## Pb3SeTe2 (space group Cmmm), at 4 GPa
PBEsol results
electronic density of states near the Fermi level (within about 0.2 eV): 0.555 states/eV per atom